Simulation summary

tetragonal YNiC (space group P4_2/mmc, no. 131); r²SCAN; phonon energy at 50% accumulation of the 77 K electrical resistivity: 17 meV